When AlP (zincblende, F-43m) is measured, the formation enthalpy is -164.4 kJ/mol, or -0.8519 eV/atom (298.15 K).
Task: estimate the r2SCAN result for hexagonal AlP (P6cc, hexagonal).
Answer: formation energy -0.59 eV/atom

Task: estimate the r2SCAN result for trigonal HfCo₂Ni₆Pt₁₉Ag₆Au₂ (P-3m1, trigonal).
Answer: formation energy -0.18 eV/atom